GFN1-xTB (tight binding) predicts that MoPd7 [I4/mmm] (remark: without LO-TO splitting) has a highest phonon wavenumber at q = 0 (without LO–TO splitting) of 182 cm⁻¹.